DFT results

crystal & case & method & remark & shift of the electron barrier (positive if the effective work function rises) [eV] \\
\hline
C on the O site of o-Hf$_{0.5}$Zr$_{0.5}$O$_{2}$ sandwiched between TiN(111) electrodes having 5.6 more O per nm² & distance to the outermost electrode plane 1.4 Å, interface 1, neighbours: 2 Hf, 3 Ti, sheet density 6.3×10¹³ cm⁻² & r2SCAN & one site in one model; the oxide holds a little charge at the Fermi level; only its sign was checked against measurements & 0.15 \\
interstitial O in a stack with an a-HfO$_{2}$ dielectric, TaN(001) top and bottom electrodes and 4.8 extra O per nm² & interface #2, 1.9 Å from the electrode's outermost atomic layer, 8.0×10¹³/cm² & LAK & one site in one model; includes a wider rearrangement of the stack; only its sign was checked against measurements & 0.14 \\